Simulation summary

According to r²SCAN+rVV10//rev-vdW-DF2, the reaction Ir(CH2CHCHCH2)(Cp)* → Ir(CH2CHCHCH2)* + (Cp)* on Ir(111) precovered with 5.6 CO per nm² (1.61 nm² cell) (remark: the same calculation in rev-vdW-DF2 missed its lab check on clean surfaces' barriers; the saddle is mainly another motion than the bond's breaking; the clean surface's value is doubtful) has a change in transition-state energy from the clean surface, with both energies relative to the gas of 0.18 eV.